First-principles data

r2SCAN+rVV10 gives rhombohedral CaCN2(01-12) with a rhombohedral NaLuS2(10-14) overlayer a work of separation of 0.61 J/m², a shortest distance across of 2.32 Å and an interface dipole of 0.70 eV.

r2SCAN predicts that Cl as an interstitial at the interface of SiO2 on 4H-SiC(0001) (1.74×10¹⁴ per cm²) (remark: a nearly equal site gives another shift; energies inside the oxide are probably several eV too high; an idealized interface; this method failed its lab check) has an energy relative to the main interface site (as an interstitial, in the interior of 4H-SiC) of 5.77 eV, an energy relative to the main interface site (as an interstitial, in the interface) of 0.00 eV and an energy relative to the main interface site (as an interstitial, in the interior of SiO2) of -2.20 eV.